{"formula": "C interstitial near SiO2 on polar-face 4H-SiC", "case": "3.3 Å into the amorphous SiO2 from interface 1, the Si face, (0001), of 4H-SiC against SiO2, bonded to 1 O + 1 Si at charge +2, bonded to 1 O + 2 Si at charge -2", "xc": "HSE06", "remark": "one site in one model; includes a wider rearrangement of the stack; this method missed its lab check; includes rebonding", "optical transition level for charge -1 → 0 above E_V of 4H-SiC [eV]": 0.82, "reorganization energy in the final charge state, q = -1 → 0 [eV]": 1.89, "configuration-coordinate difference ΔQ between the 0 and -1 charge states [amu^½ Å]": 4.9}